Simulation summary

H-saturated 3C-SiC(001) (2×1) surface, reaction SiH3(g) + H* → SiH4(g) (abstraction by a radical) at a surface Si atom, 1.52 nm² cell; transition-state theory on r2SCAN+rVV10 (remark: this method missed its lab check on barriers; a barrierless path may exist); base-10 logarithm of the per-site rate (s⁻¹, per free site) of barrier crossing from the gas at 1 Torr and 1100 °C: 4.5; base-10 logarithm of the per-site rate (s⁻¹, per free site) of barrier crossing from the gas at 1 Torr and 1350 °C: 4.6
amorphous Si2N2O with 1.7 NH2, 3.4 OH and 3.4 NH per nm², after adsorbing 5.1 HCl per nm², removal of one surface atom as H2O(g), 1.18 nm² cell; rev-vdW-DF2//r2SCAN+rVV10 (remark: not checked against measurements; a rebuilt layer, which a real surface needn't reach; an upper bound; one patch of a glass that a learned potential made; the starting surface has a lower form); E_removal (easiest site found, any ligands from the surface): 1.93 eV
gas-phase oxidative addition Rh(EtCp) + CH3CH2I → Rh(C2H5)(EtCp)I; ωB97X-D3(BJ); interatomic distance of the former C–I bond in the product: 3.30 Å; residual C···I Mayer bond order in the product after cleavage of that bond: 0.00; length of the newly formed Rh–C bond in the product: 2.03 Å; Rh–C Mayer bond order in the product (new bond): 0.91; length of the newly formed Rh–I bond in the product: 2.62 Å; Rh–I Mayer bond order in the product (new bond): 0.85
hydroxylated anatase TiO2(001), with 4.7 terminal OH per nm², reaction O-H* + O-Ti(OEt)3* → (O)2Ti(OEt)2* + EtOH (later ligand exchange; following O-H* + Ti(OEt)4 → O-Ti(OEt)3* + EtOH; the grafted Ti is bonded to one O and one OH of the surface), 1.28 nm² cell; r2SCAN+rVV10 (remark: not checked against measurements); reaction energy ΔE_r to the isolated products: 1.09 eV; reaction energy to the separated products at the best site found: 1.04 eV; ΔE_rxn (adsorbed products, before desorption): 0.42 eV; ΔE_des of the gaseous product: 0.67 eV
Si30C10O55H30 supercell representing OSG (SiCOH) with 1 terminal methyl per 3 Si, reaction Si-CH3 + HBr → Si-Br + CH4 of one molecule with one Si-CH3 bond, at one 1.84 Å bond picked for a low product, with the attacked Si bonded to 3 O and 1 C, and the leaving C to 3 H and 1 Si at angles of 111°, 111° and 111° to the bond; PBE0-D3(BJ) on r2SCAN+rVV10 geometries (remark: barely checked against measurements; the glass is a bond-switching model; probably about 0.2 eV too low, to judge by coupled cluster on molecules); relative TS energy ΔE_TS (w.r.t. the gas-phase reactant and guest-free glass): 1.70 eV; barrier to reaction from the molecule's energetically most favourable state beside the bond: 2.18 eV
amorphous Ga-Zn oxide (Ga:Zn = 1:2), O atom (bonded to 1 Ga and 3 Zn; 3.40 Å from the defect) at an O vacancy (charge 0; the missing O was bonded to 1 Ga and 3 Zn; nearest metals Zn at 1.5 Å, Ga at 1.7 Å, Zn at 2.2 Å, Zn at 2.2 Å and Zn at 3.3 Å); LAK on r2SCAN geometries (remark: such values missed their lab check; a learned potential made the glass); NQCC C_Q for ¹⁷O: 3.40 MHz
amorphous In-Ga-Zn oxide (In:Ga:Zn = 1:3:2), metal atom (of those within 4 Å) whose 1s level changes most at interstitial H (charge +1); r²SCAN (remark: such values missed their lab check, which had only other elements; a learned potential made the glass; some sites include a lasting rearrangement of the glass); mean absolute nuclear quadrupole coupling constant C_Q of indium-115 across 5 sites where that atom is indium: 220 MHz; magnitude of the ¹¹⁵In NQCC C_Q, lowest of 5 In-occupied sites: 112 MHz; maximum magnitude of the ¹¹⁵In quadrupolar coupling constant C_Q over 5 In sites: 291 MHz; 1σ scatter of absolute ¹¹⁵In C_Q values over 5 sites occupied by In: 77 MHz
bare monoclinic HfO2(-111), F atom (bonded to Si, and to Hf of the surface; F-Si 1.80 Å, F-surface Hf 2.19 Å) of intact adsorbed SiF4, coverage 0.76 per nm²; r2SCAN on r2SCAN+rVV10 geometries (remark: at best metastable, as a reacted form is lower); ground-state Bader charge of F: -0.82 e; Bader charge on core-ionised F, counting the hole's positive charge: -0.04 e; Bader electrons gained by the adsorbate upon core-hole creation (overestimates the charge transfer): 0.18
the aqueous equilibrium [Ir(H2O)6]³⁺ + C2O4²⁻ ⇌ [Ir(C2O4)(H2O)4]⁺ + 2 H2O, ligand, in any protonation state: oxalate; ωB97M-V/SMD//B3LYP-D4 with 12 explicit outer waters plus a DLPNO-CCSD(T) correction found without them (remark: the same calculation in ωB97M-V/SMD missed its lab check; the method's mean absolute error on like measurements is 2.3 log units); log10 of the stability constant at 25 °C: 16.9
substitutional Co on the Ni site at the Σ5(210)[001] symmetric tilt grain boundary of CsCl-type NiAl, 2.73 solute atoms per nm²; LDA + Landauer transport (remark: the same calculation in r2SCAN missed its lab check on pure metals' clean boundaries; the solute hardly binds there; the solute's site lies off the boundary plane; what a magnetic solute adds depends strongly on the functional; the functionals differ on the solute's moment; may not be converged; its magnetic state is unsure); spin-up specific resistance: 1.80 fΩ m²; RA_↓: 1.80 fΩ m²
Cl-terminated Ge(100)-(2×1) (one Cl per dimer atom), one impact of a neutral 25 eV Ar atom, incident along the normal, on a line that passes 0.71 Å from Ge 2.6 Å below the top and 1.29 Å from Ge 4.0 Å below the top, slab at 0 K, depths below the host's highest atom, negative above it; r2SCAN molecular dynamics (remark: one trajectory, not a mean); net potential-energy increase ΔE_p after 37.6 fs: 0.89 eV; net potential-energy increase ΔE_p after 43.7 fs: 1.70 eV; net potential-energy increase ΔE_p after 61.6 fs: 17.67 eV; net potential-energy increase ΔE_p after 120.4 fs: 10.77 eV; net potential-energy increase ΔE_p after 174.4 fs: 15.98 eV; net potential-energy increase ΔE_p after 228.4 fs: 16.48 eV
amorphous In-Ga-Zn-O (In:Ga:Zn = 1:4:1), O atom (bonded to 1 In, 1 Ga and 1 Zn; 1.98 Å from the defect) at interstitial H (charge -1; as a hydroxyl; nearest metals Ga at 2.4 Å, Ga at 2.6 Å, Zn at 2.7 Å, Ga at 2.8 Å and In at 3.0 Å); LAK on r2SCAN geometries (remark: such values missed their lab check; a learned potential made the glass; it may ionize in a larger cell; metals trap two of the electrons, and in HSE06 such forms are almost never as stable as charge +1); NQCC C_Q for ¹⁷O: 3.80 MHz
bare Co(0001), surface Co atom (bonded to 9 Co, and to Ti of the adsorbate; 0.2 Å below the adsorbate-free surface's top heavy atom) beside intact adsorbed TiCl4, coverage 1.19 per nm²; r2SCAN ΔSCF on r2SCAN+rVV10 geometries (remark: its lab check passed, but had no case like this; its calibration, in a metal, may not carry over; about the mean of a spin-split line); Co 2p3/2 core-level binding energy (CLBE, Fermi-level reference, aligned to one measured peak): 778.59 eV
silicon, Te_Si–O_i center, charge +1, spin 1/2, about Cs symmetry, nucleus: Si with 4 Si at 2.35 to 2.36 Å, 3.63 Å from the atom with the most spin, mean of 2 alike; PBEsol on HSE06 geometries (remark: probably depends on the cell's size); atomic spin population (Voronoi partitioning): 0.011 electrons
CH3 adsorbate on Si-terminated NbSi2(10-12) bearing 16.3 F atoms nm⁻², 1.53 nm² cell; optB88-vdW//rev-vdW-DF2 (remark: the same calculation in rev-vdW-DF2 missed its lab check on clean surfaces; the surface itself rearranges; the layer rearranges into a higher form than its reference, and a lower one may exist; the layer has a lower arrangement that the search missed; may include a further rebuilding of the surface); adsorption energy (negative values indicate binding): -2.22 eV; change in adsorption energy relative to the clean surface (positive = weaker binding): 0.27 eV
the gas-phase dissociative ionization e⁻ + NbCl4(OSiMe3) → NbCl3(OSiMe3)⁺ + Cl + 2 e⁻; r2SCAN-D4//ωB97X-D3(BJ) (remark: not checked against measurements); 0 K thermochemical threshold energy: 9.99 eV